Simulation summary

We ran r²SCAN on an O atom (bonded to 1 In, 1 Ga and 1 Zn; 2.61 Å from the defect) at an O vacancy holding two H (charge +2; as one H on metal and a hydroxyl; the missing O was bonded to 2 In, 1 Ga and 1 Zn; nearest metals In at 2.0 Å, Zn at 2.1 Å, Ga at 2.3 Å, In at 2.8 Å and Zn at 3.2 Å) in amorphous-phase InGaZnO$_4$ (remark: such values missed their lab check; a learned potential made the glass) and found that its NQCC C_Q for ¹⁷O is 4.40 MHz and its quadrupolar asymmetry parameter η$_Q$ is 0.62.
We ran RPBE-D3//r2SCAN+rVV10 on Ti(NEtMe)4 adsorbed on α-cristobalite SiO2(101) with 4.9 single silanols per nm² (intact molecule, surface coverage 0.61 nm^-2) (remark: the same calculation in r2SCAN+rVV10 missed its lab check; at best metastable, as a reacted form is lower in r2SCAN+rVV10) and found that its E$_{ad}$ (negative values indicate attraction to the surface) is -1.21 eV.